compound & space group & system & theory & remark & result \\
\hline
4H-SiC & P63mc & Cu on Si's site, on the hexagonal site of Si, net spin 3 μB at charge 0 and 2 μB at charge -1 & r2SCAN + one-dimensional multiphonon theory with HSE06 coupling & from an extrapolated curve; other routes probably dominate; such values missed their lab check badly, and real capture can be far faster & direct multiphonon capture cross-section at 300 K (electron capture at charge 0) 1e-23 cm² \\
zinc blende SiGe & - & interstitial Ge (Ge_i), an ordered alloy, net spin 0 μB at charge +2 and 1 μB at charge +1 & HISS + one-dimensional multiphonon theory with HSE06 coupling & one charge is never the lowest (negative U); from an extrapolated curve; other routes probably dominate; depends on where the coupling is taken; such values missed their lab check badly, and real capture can be far faster & direct multiphonon capture cross-section at 300 K (electron capture at charge +2) 2.6e-17 cm² \\
diamond cubic Si & Fd-3m & Be on Si's site, net spin 1 μB at charge -1 and 0 μB at charge -2 & HSE06 + one-dimensional multiphonon theory & other routes probably dominate; such values missed their lab check badly, and real capture can be far faster & direct multiphonon capture cross-section at 300 K (electron capture at charge -1) 6.9e-22 cm²; direct multiphonon capture cross-section at 150 K (electron capture at charge -1) 8e-24 cm²; direct multiphonon capture cross-section at 450 K (electron capture at charge -1) 1.1e-20 cm²; direct multiphonon capture coefficient at 300 K (electron capture at charge -1) 1.4e-14 cm³/s; activation energy of the capture cross-section near 300 K (electron capture at charge -1) 0.18 eV \\
β-gallia & - & substitutional Te on the O site (Te_O), on the O site with 3 Ga neighbours at a mean 1.91 Å, net spin 0 μB at charge +2 and 1 μB at charge +1 & HSE06 + one-dimensional multiphonon theory & a lower electronic state was found; one charge is never the lowest (negative U); one vibration describes it poorly; the host also self-traps holes; the repulsion is overstated; depends on where the coupling is taken; such values missed their lab check badly, and real capture can be far faster & direct multiphonon capture cross-section at 300 K (hole capture at charge +1) 1e-20 cm²; direct multiphonon capture cross-section at 150 K (hole capture at charge +1) 2.6e-22 cm²; direct multiphonon capture cross-section at 450 K (hole capture at charge +1) 7.1e-20 cm²; direct multiphonon capture coefficient at 300 K (hole capture at charge +1) 6.2e-14 cm³/s; activation energy of the capture cross-section near 300 K (hole capture at charge +1) 0.13 eV \\
beta-silicon nitride & - & vacancy–Si defect pair (V_N–Si_N), on the N site with 3 Si neighbours at a mean 1.73 Å and the N site with 3 Si neighbours at a mean 1.74 Å, net spin 0 μB at charge 0 and 1 μB at charge -1, in a metastable form at charge -1 & r2SCAN + one-dimensional multiphonon theory with HSE06 coupling & one charge is never the lowest (negative U); depends on where the coupling is taken; such values missed their lab check badly, and real capture can be far faster & direct multiphonon capture cross-section at 300 K (electron capture at charge 0) 1.2e-20 cm² \\
wurtzite gallium(III) nitride & P63mc & Mo interstitial (Mo_i), net spin 3 μB at charge +3 and 2 μB at charge +2 & HSE06 + one-dimensional multiphonon theory & from an extrapolated curve; other routes probably dominate; such values missed their lab check badly, and real capture can be far faster & direct multiphonon capture cross-section at 300 K (electron capture at charge +3) 1.8e-17 cm²; direct multiphonon capture cross-section at 150 K (electron capture at charge +3) 8.5e-18 cm²; direct multiphonon capture cross-section at 450 K (electron capture at charge +3) 4.9e-17 cm²; direct multiphonon capture coefficient at 300 K (electron capture at charge +3) 4.7e-10 cm³/s; activation energy of the capture cross-section near 300 K (electron capture at charge +3) 0.05 eV \\
monoclinic HfO2 & P21/c & As on O's site, on the O site with 3 Hf neighbours at a mean 2.08 Å, net spin 1 μB at charge +2 and 0 μB at charge +1, in a metastable form at charge +1 & r2SCAN + one-dimensional multiphonon theory with HSE06 coupling & it has rearranged away from the named sites; one charge is never the lowest (negative U); other routes probably dominate; such values missed their lab check badly, and real capture can be far faster & direct multiphonon capture cross-section at 300 K (electron capture at charge +2) 3.6e-21 cm² \\
corundum (aluminium oxide) & - & Rh interstitial (Rh_i), net spin 0 μB at charge +3 and 1 μB at charge +2, in a metastable form at charge +2 & HSE06 + one-dimensional multiphonon theory & from an extrapolated curve; other routes probably dominate; such values missed their lab check badly, and real capture can be far faster & direct multiphonon capture cross-section at 300 K (electron capture at charge +3) 2.9e-21 cm²; direct multiphonon capture cross-section at 150 K (electron capture at charge +3) 2.3e-21 cm²; direct multiphonon capture cross-section at 450 K (electron capture at charge +3) 1e-20 cm²; direct multiphonon capture coefficient at 300 K (electron capture at charge +3) 5.5e-14 cm³/s; activation energy of the capture cross-section near 300 K (electron capture at charge +3) 0.05 eV \\
IGZO & P2/m & zinc–oxygen divacancy (V_Zn–V_O), with its cations ordered, on the O site with 2 Ga + 2 Zn neighbours at a mean 1.99 Å, net spin 1 μB at charge +1 and 0 μB at charge 0 & DD-r2SCAN + one-dimensional multiphonon theory with HSE06 coupling & one charge is never the lowest (negative U); the carrier changes its orbital on the way; from an extrapolated curve; near or past the s-wave limit, so it only shows fast capture; such values missed their lab check badly, and real capture can be far faster & direct multiphonon capture cross-section at 300 K (hole capture at charge 0) 4.5e-14 cm² \\
wurtzite aluminum nitride & P63mc & substitutional Ge on the N site (Ge_N), net spin 3 μB at charge +2 and 2 μB at charge +1 & HISS + one-dimensional multiphonon theory with HSE06 coupling & such values missed their lab check badly, and real capture can be far faster & direct multiphonon capture cross-section at 300 K (hole capture at charge +1) 1.7e-24 cm² \\
alpha-quartz SiO2 & P3221 & interstitial C, net spin 1 μB at charge -1 and 0 μB at charge -2 & r2SCAN + one-dimensional multiphonon theory with HSE06 coupling & the repulsion is overstated; depends on where the coupling is taken; such values missed their lab check badly, and real capture can be far faster & direct multiphonon capture cross-section at 300 K (electron capture at charge -1) 6.5e-22 cm² \\